First-principles data

Ag7Zn3 in C2/m by DFT (r2SCAN) => Ag 4d PDOS per atom integrated over occupied states 9.9, occupied Ag 4d band centre relative to E$_F$ -5.11 eV, Zn 3d PDOS per atom integrated over occupied states 10, occupied Zn 3d band centre relative to E$_F$ -7.75 eV